Calculated properties

When Cr(Zr) in monoclinic ZrO2 in P21/c, monoclinic (charge -2, spin 2, about C1 symmetry, nucleus: Zr with 7 O at 2.05 to 2.32 Å, 3.52 Å from the atom with the most spin) is calculated with hybrid DFT (HSE06) (remark: hardly checked against measurements for such a metal; the isotropic part lacks core polarization), the ⁹¹Zr dipolar hyperfine term T (A∥ = a_iso + 2T) is -0.18 MHz.
We ran r²SCAN on HSE06 geometries on the V(O)-V(Si) associate in O4 Si1 Zr1 in I41/amd, tetragonal (charge -1, spin 1/2, about C1 symmetry, nucleus: Zr with 8 O at 1.92 to 2.38 Å, 4.51 Å from the atom with the most spin) (remark: this charge is never the stable one; the isotropic part lacks core polarization; in a test radical the isotropic part was over 25% off the all-electron value) and found that its ⁹¹Zr dipolar hyperfine term T (A∥ = a_iso + 2T) is -1.01 MHz.
When Y on Hf's site next to interstitial H in HfZrO4 in Pc (polar orthorhombic phase, Hf and Zr in alternate (001) planes, charge -1, spin 1/2, about C1 symmetry, nucleus: Zr with 7 O at 2.03 to 2.30 Å, 3.55 Å from the atom with the most spin) is calculated with PBEsol on HSE06 geometries (remark: hardly checked against measurements for such a metal; this charge is never the stable one; the orbital term is left out, and may be large; the isotropic part lacks core polarization), the ⁹¹Zr dipolar hyperfine term T (A∥ = a_iso + 2T) is -0.78 MHz.